{"formula": "amorphous InGaZnO4 (cooled at 3 K/ps)", "case": "O atom (bonded to 3 In and 1 Ga; to 3 In without the defect; 2.74 Å from the defect) at interstitial H (charge -1; as H on metal; nearest metals Zn at 1.6 Å, In at 1.8 Å, In at 3.4 Å, In at 3.4 Å and Zn at 3.4 Å)", "xc": "LAK on r²SCAN geometries", "remark": "such values missed their lab check; a learned potential made the glass; usually not the lowest form at this charge; includes a lasting rearrangement of the glass", "¹⁷O quadrupolar coupling constant C_Q [MHz]": 2.22}